We ran r²SCAN ΔSCF on r²SCAN+rVV10 geometries on a surface Zr atom (bonded to 6 O, and to S of the adsorbate; 1.3 Å below the adsorbate-free surface's top heavy atom) beside reacted H2S (split into SH (on Zr) and H (on O)) on clean m-ZrO₂(1̄11) (coverage 0.75 per nm²) (remark: its lab check passed, but had no case like this; its calibration, in a metal, may not carry over; other products may be lower; less sure for a transition metal in a compound) and found that its core-level Zr 3d5/2 binding energy (from the vacuum level of the adsorbate-free surface, calibrated to one measured line) is 186.55 eV.

When the gas-phase reaction P(OtBu)3 → P(OH)(OtBu)2 + Me2C=CH2 is calculated with CCSD(T)//PBE0-D3(BJ) (remark: not checked against measurements), the activation enthalpy at 298 K (one step) is 219.9 kJ/mol.

We ran PBEsol on HSE06 geometries on the Mg_In–F_O complex in cubic indium sesquioxide (charge +1, spin 1/2, on the In site with 6 O at a mean 2.18 Å, about C1 symmetry, nucleus: In with 6 O at 2.13 to 2.30 Å, 4.83 Å from the atom with the most spin) and found that its quadrupole coupling eQVzz/h of ¹¹⁵In is -96.9 MHz and its net spin on the atom (in its Voronoi cell) is 0.002 electrons.

We ran DD-PBE0 on HSE06 geometries on Fᵢ in indium gallium zinc oxide (P2/m) (Ga and Zn ordered in rows, charge 0, spin 1/2, about Cs symmetry, nucleus: Zn with 4 O at 1.96 to 1.99 Å, 3.53 Å from the atom with the most spin, mean of 2 alike) (remark: the isotropic part lacks core polarization) and found that its isotropic ⁶⁷Zn hyperfine coupling a is -8.22 MHz and its axial ⁶⁷Zn hyperfine coupling b (A∥ = a + 2b) is 0.83 MHz.

We ran transition-state theory on rev-vdW-DF2//r²SCAN+rVV10 on the ligand transfer O* + NbF5 → O-NbF4* + F*, which hands F to a top Si atom (originally bonded to 4 O) on a-SiO₂ with 1.4 free OH/nm² (1.45 nm² cell) (remark: not checked against measurements; a lower path may exist; one patch of a glass that a learned potential made; the site is in a strained three-membered ring; the surface is metastable, as it has a lower form) and found that its log10 of the rate of crossing the barrier in s⁻¹ (from the gas at 1 Torr, per free site, 150 °C) is -5.6, its log10 of the rate of crossing the barrier in s⁻¹ (from the gas at 1 Torr, per free site, 250 °C) is -4.8, its log10 of the rate of crossing the barrier in s⁻¹ (from the gas at 1 Torr, per free site, 350 °C) is -4.2, its log10 of the rate constant of crossing the barrier in s⁻¹ (from the adsorbed state, 150 °C) is -1.8, its log10 of the rate constant of crossing the barrier in s⁻¹ (from the adsorbed state, 250 °C) is 0.7 and its log10 of the rate constant of crossing the barrier in s⁻¹ (from the adsorbed state, 350 °C) is 2.4.

We ran r²SCAN+rVV10 on the W/o-Hf₀.₅Zr₀.₅O₂/W stack in short circuit ((001)-oriented Pca2_1 film, (110)-oriented metal) (8 cation planes thick, ordered alloy, bcc W strained to fit the film, abrupt single-domain model, polarization counted from cubic fluorite, with W in place of all the outermost cations and 1 O added for each outermost cation at its top interface, polarized toward the top interface) (remark: not checked against measurements) and found that its shift of the top interface's electron barrier from the stoichiometric interface's is -0.50 eV.

We ran B3LYP-D4/C-PCM with no outer waters on the dication [Ga(H₃SiO₄)(H₂O)₅]²⁺ in water (octahedral, singlet, ligand bound by 1 O, protonated at O ×3; ligand, in any protonation state: silicate) and found that its highest harmonic wavenumber is 3807 cm-1.

We ran r²SCAN+rVV10 on Si(OEt)4 adsorbed on Si(110), with one H on each top Si atom (coverage 0.80 per nm², intact) and found that its deformation energy of the surface is 0.01 eV, its deformation energy of the adsorbate is 0.02 eV, its interaction energy of the deformed adsorbate and surface is -0.61 eV and its nonlocal dispersion term of the adsorption energy is -0.44 eV.

When the decomposition of adsorbed (CH₃)₂NNH₂ to adsorbed CH₃N(CH₃)NH and adsorbed H on the nitrogen-terminated (101̄1) face of ε-TaN is calculated with RPBE//rev-vdW-DF2, the activation barrier from the adsorbed reactant is 0.44 eV and the energy of the transition state relative to the gas-phase reactant is -0.46 eV.

When an isolated Cu adatom at an Ge-alloyed B-type step edge on Cu(111) (Ge in alternate edge sites) is calculated with transition-state theory on PBEsol with r²SCAN+rVV10's prefactor (remark: the same calculation in r2SCAN+rVV10 missed its lab check on barriers; the added element's arrangement is assumed; the prefactor is assumed, and may be tenfold off; only a scale, as the barrier is under 3 kT), the rate per path of descending the step by exchange (25 °C) is 2.3e+11 s⁻¹, the rate per path of descending the step by exchange (100 °C) is 3.6e+11 s⁻¹, the rate per path of descending the step by exchange (250 °C) is 6e+11 s⁻¹ and the rate per path of descending the step by exchange (400 °C) is 8e+11 s⁻¹.

When a C atom (in C11H24HfN3, which has no bond to the surface; bonded to 3 H and N; 7.1 Å above the adsorbate-free surface's top heavy atom; one of 5 alike) of reacted HfCp(NMe2)3 (turned into C11H24HfN3 (with H from the slab, with no bond to the surface)) on Ru(0001) with 1 ML of H in fcc sites (coverage 0.99 per nm²) is calculated with r²SCAN on r²SCAN+rVV10 geometries (remark: other products may be lower; the hole is probably overscreened in this small cell; a charge-transfer final state, so the main line may lie higher), the Bader charge of C (with the core hole, counting its charge) is -0.83 e and the adsorbate's gain of Bader electrons with the core hole (which overstates the charge transfer) is 0.79.

When gaseous AlBr2I (name: dibromoiodoaluminium) is calculated with B2GP-PLYP-D3(BJ)//ωB97X-D3(BJ) (remark: not checked against measurements), the vertical electron affinity is 0.29 eV, the adiabatic electron affinity is 1.57 eV and the anion vertical detachment energy is 2.64 eV.

We ran PBEsol on Sn_In in cubic indium monoarsenide (F4̄3m) (charge +1) (remark: the host's gap nearly or wholly closes in this functional) and found that its on-site force constant of Sn (in any direction) is 9.2 eV/Å².

We ran B3LYP-D4/C-PCM on the first intermediate in the aqueous cleavage of the Si-Ge bond of Si(OSiH3)3-GeH3 (a cluster model of SiGe under its native oxide) by HF (3 further explicit waters, etchant at 1 mol/L, associative path; at this point: adduct) and found that its Si-Ge distance (bond to the leaving group) is 2.393 Å, its Si-F distance (new bond) is 1.764 Å and its angle between the new bond and the bond to the leaving group is 87 degrees.

When the gas-phase reaction Pt(MeCp)(CH3)3 → Pt(CH3)2 + cyclo[C(CH3)CHCH(CH3)CHCH] is calculated with PBE0-D3(BJ) (remark: the same calculation in ωB97M-V missed its lab check on main-group barriers), the activation enthalpy at 298 K (one step) is 193.3 kJ/mol and the activation entropy at 298 K and 1 bar (one step) is -3 J/(mol K).

When a Zn atom (bonded to 4 O at 1.92 to 2.07 Å; 2.4 Å from the defect's centre; 6.1 Å into the amorphous InGaZnO4 from the interface) at an O vacancy with added H (charge +3; 6.3 Å into the amorphous InGaZnO4 from the interface) in a stack of all-amorphous SiO₂-on-InGaZnO₄ stack is calculated with r²SCAN ΔSCF on HSE06 geometries (remark: atoms' shifts narrowly missed their lab check; one small model of the interface; includes a wider rearrangement of the stack; atoms move off their sites; the passivant doesn't stay bonded at the defect), the core-level Zn 2p binding-energy shift (relative to the same atom without the defect) is 1.07 eV.

When Pt_Si in β-trisilicon tetranitride (net spin 0 μB at charge 0 and 1 μB at charge -1) is calculated with r²SCAN (remark: a lower electronic state was found; such values missed their lab check), the relaxation energy (charge 0, from the geometry of charge -1) is 0.73 eV, the Huang Rhys factor (charge 0, from the geometry of charge -1) is 24, the effective phonon energy (charge 0, along the 0/-1 configuration coordinate) is 23 meV, the relaxation energy (charge -1, from the geometry of charge 0) is 0.74 eV, the Huang Rhys factor (charge -1, from the geometry of charge 0) is 23 and the effective phonon energy (charge -1, along the 0/-1 configuration coordinate) is 25 meV.

When orthorhombic Pca2₁ Hf₀.₅Zr₀.₅O₂ ((001) film at -2% biaxial strain, one quasi-random Hf16Zr16O64 cell) is calculated with r²SCAN (remark: not checked against measurements), the theoretical band gap is 4.58 eV.

When perovskite-type BaTiO₃ in which calcium replaces 3 of the barium atoms in 8 formula units (one quasi-random cell, stress-free, space group Pmm2, pseudocubic axes a ≤ b ≤ c, single domain at 0 K and fixed strain) is calculated with LDA (remark: the same calculation in r2SCAN+rVV10 missed its lab check; the perovskite cell's tilts and polarity may come from its cation order; the cell is polar, so this may be a frozen ferroelectric's response), the permittivity between fields of ±1 MV/cm (along a) is 135, the polarization induced by 1 MV/cm (along a) is 11.85 μC/cm² and the energy density stored at 1 MV/cm (along a) is 5.43 J/cm³.

We ran r²SCAN+rVV10 with HSE06 band edges on Se_N in h-boron nitride (remark: this method missed its lab check) and found that its highest stable charge is 1 e and its lowest stable charge is -1 e.

When the oxidation of the Si-Si bond in the SiGe cluster model Si(GeH₃)(SiH₃)(OH)-SiH₃ by aqueous H₂O₂ (3 further explicit waters, etchant at 1 mol/L, multistep oxidation) is calculated with ωB97M-V/SMD//B3LYP-D4 (remark: this method missed its lab check), the Gibbs energy of the reactant complex relative to the separated reactants (25 °C) is 19.5 kJ/mol, the Gibbs energy of the intermediate relative to the separated reactants (adduct, 25 °C) is 76.7 kJ/mol, the Gibbs energy of the second transition state relative to the separated reactants (Si-O forms, Si-Si breaks, O-O breaks and 2 H transfers, 25 °C) is 105.9 kJ/mol and the Gibbs energy of the product complex relative to the separated reactants (25 °C) is -500.6 kJ/mol.

When the gas-phase reaction SiCl(CH3)3 + Si(CH3)(OSiH3)3 → Si(CH3)4 + SiCl(OSiH3)3 (second reactant: a molecular model of a methyl; surface modeled: a low-k organosilicate) is calculated with r²SCAN-D4//ωB97X-D3(BJ) (remark: not checked against measurements), the reaction enthalpy at 298 K is 21.4 kJ/mol.

We ran r²SCAN on diffusion of the interstitial Al along the Σ3 (112)[1-10] symmetric tilt grain boundary in rock-salt TiN (remark: not checked against measurements) and found that its segregation energy from the same defect in bulk TiN (negative if bound) is -7.34 eV.

We ran ωB97M-V//r²SCAN+rVV10 on dimethylbis(methylcyclopentadienyl)hafnium adsorbed on a full inhibitor layer of aniline (bound by aniline + OH* → C6H6N* + H2O; 4.2 per nm²) on amorphous HfO₂ film surface with an areal OH density of 6.7/nm² (1.19 nm² cell) (remark: not checked against measurements; crowded by its periodic images; one patch of a glass that a learned potential made) and found that its molecular adsorption energy (negative if bound) is -0.87 eV.

We ran LDA on r²SCAN+rVV10 geometries on a shorted capacitor of polar (Pca21) Hf0.5Zr0.5O2 (111) between Rh(111) electrodes (6 cation planes thick, ordered alloy, fcc Rh strained to fit the film, abrupt single-domain model, polarization counted from cubic fluorite, polarized from bottom to top, with one O vacancy in the outermost layer at the top interface, one per 45 Å², neutral cell) (remark: not checked against measurements) and found that its vacancy formation energy (relative to O2 at 0 K, uncorrected) is 3.70 eV.

When off-center H on Al's site in Al3Ti (I4/mmm) (the 4d Al site, D022 structure) is calculated with RPBE (remark: not checked against measurements), the formation energy relative to that of H's most stable site (extreme Al-rich limit, where a native defect costs no energy) is 2.23 eV, the formation energy relative to that of H's most stable site (extreme Ti-rich limit, where a native defect costs no energy) is 1.63 eV and the formation energy relative to that of H's most stable site (chemical potentials midway between their two extremes) is 1.93 eV.

We ran r²SCAN on HSE06 geometries on interstitial N in α-Al2O3 (R-3c) (charge 0, spin 1/2, about C1 symmetry, nucleus: N with 1 O at 1.31 Å and 3 Al at 1.87 to 2.04 Å, part of the defect and with the most spin) (remark: in a test radical the isotropic part was over 25% off the all-electron value) and found that its isotropic ¹⁴N hyperfine coupling a is 26.5 MHz and its axial ¹⁴N hyperfine coupling b (A∥ = a + 2b) is 27.1 MHz.

We ran scalar-relativistic r²SCAN on an isolated pair of neutral Ne and Sc atoms (lowest electronic state found, spin-unrestricted) and found that its net number of unpaired spins (0.4 Å apart) is 1, its net number of unpaired spins (0.5 Å apart) is 3, its net number of unpaired spins (0.6 Å apart) is 3, its net number of unpaired spins (0.7 Å apart) is 3, its net number of unpaired spins (0.8 Å apart) is 3 and its net number of unpaired spins (0.9 Å apart) is 1.

When Ga in place of one Mo atom 1.4 Å below the Mo(100) surface is calculated with RPBE on rescaled rev-vdW-DF2 geometries (remark: the same calculation in rev-vdW-DF2 missed its lab check on pure metals; reference state: run without spin, though it may be magnetic), the segregation energy (from the like site 4.6 Å deep, negative if this site is favored) is 0.07 eV.

When aqueous-phase rupture of the Si–O linkage by HF in aluminum silicate modeled as the cluster Si(OH)₃-OAl(OH)₂(H₂O) (3 further explicit waters, etchant at 1 mol/L, associative path) is calculated with PBE0-D3(BJ)/SMD//B3LYP-D4 (remark: this method missed its lab check; the change with temperature is unreliable; the metal has fewer neighbors than in many solids, so may react far more easily than its film; the metal may hold too few waters; forms with a further bridge, which can be much lower, were left out), the log10 of the Eyring rate per bond in s⁻¹ (80 °C, 1 mol/L of etchant) is 3.0.

When the reaction MoH2Cp2(g) + 2 SiH3CH3(g) → MoSi2(s) + 6 C2H2(g) + 6 H2(g) is calculated with CCSD(T) with measured sublimation enthalpies and rev-vdW-DF2's formation energy of the solid, the reaction enthalpy at 298 K is 10.64 eV.

When SiH₂Cl adsorbed on Si-terminated MnP-type RhSi(011) (axes b < a < c) is calculated with rev-vdW-DF2 (remark: some starts fell apart, so it may be short-lived), the shortest bond from adsorbate Si to surface Rh is 2.31 Å, the shortest bond from adsorbate H to surface Rh is 1.88 Å, the shortest bond from adsorbate Cl to surface Si is 2.46 Å, the longest Si-H bond length within the adsorbate is 1.61 Å and the Si-Cl bond length within the adsorbate is 2.23 Å.